r2SCAN gives substitutional zinc on the gold site (site 3 of 4) in PdAu$_{9}$Ag$_{2}$ (space group P4/mmm) (1 out of 36) a substitution energy of -0.3 eV.
PBEsol+DMFT predicts that CoNi$_{2}$Cu$_{3}$Al$_{6}$ (space group Cmmm) has a largest lasting moment of a d shell in the paramagnet of 0.290 μB and a largest instantaneous moment of a d shell of 1.337 μB.